Calculations on BaPbCa2Te4 (P4/mmm, #123) with r²SCAN yield an enthalpy of mixing ΔH_mix from the P4/mmm end members BaCaTe2 and PbCaTe2 of 18.06 meV per atom.